[HISS] Ge2 Np1 Pt2 in I4/mmm, no. 139 (remark: not the ground state; doubtful: it relaxed to a cell whose proportions differ from the given one's by over 8%): volume = 18.9 Å³/atom
[DFT (LDA)] Br2 Cl1 Cs3 in P-3m1, no. 164: volume = 41.7 Å³/atom